First-principles data

crystal; symmetry; case; theory; remark; result
CaTa2O6; Pnma; (100) surface plane, outermost layer 2 O, subsurface Ca, from the bulk band edges; HSE; -; electron affinity χ 3.27 eV
Sc3NiC4; Immm; (100) surface, ending in Sc3NiC4 over Sc3NiC4; r²SCAN; -; isotropic surface stress f (tensile positive) 0.0 N/m
zincblende BN; -; diffusion of the Sn_B-V_B complex, q=-2; r²SCAN; -; three-dimensional migration energy 4.19 eV
pyrite-type SiN2; -; phosphorus on the nitrogen site (PN); r2SCAN with HSE06 band edges; further charges may be stable; "no. of unpaired electrons for defect charge +2 2; no. of unpaired electrons for defect charge +1 1; no. of unpaired electrons for defect charge 0 0.00"
HfZrO4; Pc; tungsten–vacancy complex (WHf–VZr), ordered alloy phase; HSE; "the host may rearrange around W_Hf–v_Zr(+1); a level of W_Hf–v_Zr may be missing; shallow levels aren't counted"; highest stable charge state 1 e
α-Mg2V2O7; -; cobalt on the magnesium site (Co_Mg), site 4e, (x, y, z) = (0.15, 0.12, 0.46), μ limit with the lowest defect E_form; r2SCAN with HSE06 band edges; -; defect formation energy E^f for a mid-gap Fermi level -0.02 eV
B1 SrO; -; interstitial strontium (Sr_i); r2SCAN with HSE06 band edges; further charges may be stable; "transition level ε(+/2+) measured from the VBM 4.70 eV; transition level ε(+/2+) measured down from the CBM 0.10 eV; transition level ε(0/+) measured down from the CBM 0.02 eV"
La2ZnIrO6; P2_1/c; -; r²SCAN; -; "Ir–O nearest-neighbor distance 2.00 Å; Zn–O nearest-neighbor distance 2.07 Å; La–O nearest-neighbor distance 2.41 Å"
PdPt2; I4/mmm; (001) surface plane, outermost layer a half layer of Pd, subsurface Pt; r²SCAN; -; work function 4.56 eV
ZrMo2O8; C2/m; interstitial molybdenum (Mo_i); r2SCAN+rVV10 with HSE06 band edges; further charges may be stable; "no. of unpaired electrons for defect charge +6 0.00; no. of unpaired electrons for defect charge +5 1; no. of unpaired electrons for defect charge +4 0.00; no. of unpaired electrons for defect charge +3 1; no. of unpaired electrons for defect charge +2 0.00; no. of unpaired electrons for defect charge +1 1"
InGeTe3; R-3; (10-17) surface plane, outermost layer Te, subsurface Te (out of GeTe), Ge (out of GeTe), In, Te and Te, from the bulk band edges; HSE; -; valence band maximum below the vacuum level 5.65 eV
Li3BO3; P21/c; interstitial O; HSE; -; "transition level ε(0/+) measured from the VBM 0.35 eV; transition level ε(0/+) measured down from the CBM 6.92 eV; transition level ε(2−/0) measured from the VBM 3.18 eV; transition level ε(2−/0) measured down from the CBM 4.09 eV"
YB3O6; Ibam; (011) surface plane, outermost layer O, subsurface O and B, from the bulk band edges; r²SCAN; -; electron affinity χ 2.35 eV
GaP; -; S migration by the vacancy mechanism, zinc-blende, on P's site, paired with a vacancy of P, charge -2; RPA+ on r2SCAN's orbitals; "r2SCAN's own value at that k-point differs by 0.33 eV from that with the cell's usual sampling, so the defect's levels disperse or its state differs; this method missed its lab check"; three-dimensional diffusion barrier 2.95 eV
CdIn2I2Cl2; C2/m; -; HSE; -; theoretical single-layer band gap 3.32 eV
Ca3IrIn3Sn2; P-62m; (11-20) surface, ending in In over 2 Ca; r²SCAN; -; work function 2.87 eV